Task: estimate the HSE06 result for CsHg<sub>2</sub>GaSe<sub>4</sub> (space group #23).
Answer: formation energy per atom -0.71 eV atom⁻¹

Q: What does PBEsol+D3(BJ) give for SrZn<sub>2</sub>TeO<sub>6</sub> (space group #148) (remark: doubtful: it includes the strain energy of another functional's geometry)?
A: The formation energy per atom is -1.77 eV atom⁻¹.

Q: What does PBEsol give for PbMgS<sub>2</sub> (space group #166)?
A: The V/N is 21.5 Å³/atom.

Task: estimate the SevenNet-0 (machine-learned potential) result for corundum-type divanadium trioxide (+2.4% strain along [0001], no Poisson relaxation).
Answer: strain-induced change in total energy 4.427 meV per atom and uniaxial stress (+ tensile, − compressive) 5.565 GPa

Q: What does PET-OMat-S (machine-learned potential) give for Ti<sub>2</sub>CrN (space group #166)?
A: The elastic constant C<sub>11</sub> is 313.4 GPa, the elastic constant C<sub>12</sub> is 142.1 GPa, the elastic constant C<sub>13</sub> is 75.21 GPa, the elastic constant C<sub>33</sub> is 295.0 GPa and the elastic constant C<sub>44</sub> is -9.14 GPa.

Q: What does PBEsol give for Au3AsTe4 (space group I-42m) (+2.25% biaxial strain in the (001) plane) (remark: without LO-TO splitting)?
A: The highest Γ-point phonon frequency is 168 cm-1.

Task: estimate the rev-vdW-DF2 result for TaW4 (space group I4/mmm).
Answer: formation energy per atom -0.08 eV atom⁻¹

Q: What does HSE06 give for Ca<sub>3</sub>AsBrCl<sub>2</sub> (space group #123)?
A: The electron effective mass m* is 0.41 m_0.

Task: estimate the r2SCAN result for half-Heusler ZrCoSb.
Answer: V/N 18.6 Å³/atom

Q: What does LDA give for La<sub>2</sub>AsSe (space group #123)?
A: The V/N is 27.3 Å³/atom.

Task: estimate the rVV10 result for tin dibromide (space group #12) (pressure: 2 GPa).
Answer: V/N 29.8 Å³/atom

Task: estimate the SevenNet-l3i5 (machine-learned potential) result for Nb<sub>6</sub>Cr (space group #12).
Answer: V/N 17.5 Å³/atom

Q: What does PET-OMat-S (machine-learned potential) give for wurtzite aluminium nitride (space group #186)?
A: The lowest zone-center optical phonon frequency (negative if imaginary) is 232.4 cm-1, the lattice thermal conductivity (κ<sub>xx</sub> + κ<sub>yy</sub> + κ<sub>zz</sub>)/3 at room temperature is 275.3 W/(m K), the basal-plane (⊥ c) lattice thermal conductivity at room temperature is 283.0 W/(m K), the lattice thermal conductivity in the c direction at room temperature is 259.9 W/(m K) and the average κ<sub>L</sub> at room temperature (isotopically pure) is 275.6 W/(m K).
As measured, it has a thermal conductivity of 285 W/(m K) (hexagonal) and a thermal conductivity of 2.85 W/(cm K) (2H).

Q: What does PBEsol give for Au<sub>3</sub>SnBiSb (space group #63)?
A: The V/N is 23.4 Å³/atom.

Task: estimate the MS0 result for Zr<sub>2</sub>AgIn (space group #65).
Answer: D(E) averaged from about 0.2 eV below to about 0.2 eV above E<sub>F</sub> 0.832 states/eV per atom and mean carrier speed at the Fermi energy 4.615 10⁵ m/s

Q: What does AM05 give for TiNbWAg (space group #47) (using the TiNbWRu cell parameters)?
A: The D(E) averaged from about 0.2 eV below to about 0.2 eV above E<sub>F</sub> is 0.806 states/eV per atom and the mean carrier speed at the Fermi energy is 4.075 10⁵ m/s.